crystal & system & functional & remark & energy of the activated complex relative to the reactant in the gas phase [eV] \\
\hline
reaction Ru(Me-amd)2(CO)2* → Ru(Me-amd)(CO)2* + Me-amd* on Ru(0001) precovered with 10.1 H per nm² & 1.59 nm² cell, Me-amd: N,N'-dimethylacetamidinate & RPBE//rev-vdW-DF2 & the search may have missed a lower arrangement of the layer; DFT didn't follow the whole path & 0.75 \\
the reaction Mo(C6H6)2* → Mo(cyclo[CCHCHCHCHCH])(C6H6)* + H* on Mo(110) precovered with 11.4 O per nm² & 1.75 nm² cell & RPBE//rev-vdW-DF2 & the layer has a lower arrangement that the search missed; the barrier may be too high, as the path starts above the reactants' lowest state; the layer rearranges into a higher form than its reference, and a lower one may exist & 1.26 \\
the reaction N2H4* → 2 NH2* on Rh(111) precovered with 1.9 acac per nm² & 1.57 nm² cell, acac: acetylacetonate & r2SCAN+rVV10//rev-vdW-DF2 & the same calculation in rev-vdW-DF2 missed its lab check on clean surfaces' barriers; any barrier to entering the layer is left out; the slab's lower magnetic state isn't used & -1.47 \\
O$_{2}$* → 2 O* on EtCp/Ir(111) at 1.2 EtCp nm⁻² & periodic surface cell of 1.61 square nanometres & r2SCAN+rVV10//rev-vdW-DF2 & the same calculation in rev-vdW-DF2 missed its lab check on clean surfaces' barriers; any barrier to entering the layer is left out & -1.32 \\
AlCl2I(ads) → AlClI(ads) + Cl(ads) on NiAl(110) with mixed Al/Ni termination & - & rev-vdW-DF2 & this method missed its lab check & -1.34 \\